Calculated properties

According to r²SCAN+rVV10, IrSb in P63/mmc has a K_0 of 185 GPa.
According to band alignment (HSE06, as a correction to r²SCAN+rVV10), BiBO3(0 1 0) in P21/c (against: water) (remark: about 1.0 eV less on a face of like energy) has a HSE06 driving force for water oxidation at pH 7 of 1.23 eV and a lower of the HSE06 driving forces for hydrogen and oxygen evolution at pH 7 of 1.23 eV.
At the r²SCAN+rVV10 level, inverse trirutile Mn2TeO6 in P42/mnm shows a cell volume per atom of 10.7 Å^3/atom.
At the HSE06+D3 level, NaNdTi2O6 in Pmn21 shows a cell volume per atom of 11.0 Å^3/atom.
According to a search for surface states (r²SCAN), CuTaO3 in Cmcm (remark: a learned potential puts a cut that couldn't be used 0.23 J/m² lower; the crystal distorts in a learned potential) has a calculated extent of unoccupied surface states into the band gap of 0.00 eV, a calculated extension of filled surface states into the gap from the valence band edge of 0.00 eV and a calculated energy range of the band gap covered by surface states of 0.00 eV.
According to r²SCAN+rVV10, Ag8Sn3GeTe4S8 in Fmm2 (no spin) has a calculated bandgap energy of 0.35 eV.
According to optB86b-vdW, AsSe2 in C2 has a D_calc of 5.14 g cm⁻³ and a signed distance to the hull of all other phases (positive above) of 25 meV atom⁻¹.
According to HSE06, BaPr2ZnO5 in I4/mcm has a cell volume per atom of 15.0 Å^3/atom.
According to r2SCAN, Li4Ag3 in Immm has a K_0 of 39 GPa.
At the r²SCAN+rVV10 level, SrPdBi2 in Immm shows an enthalpy of formation of -0.64 eV per atom.
According to r2SCAN, Sr24Hf6O35S in P1 has an enthalpy of formation of -3.18 eV per atom.
According to LDA, La2Cu2Ag in Cmmm has a total magnetic moment per atom of 0.00 μB/atom.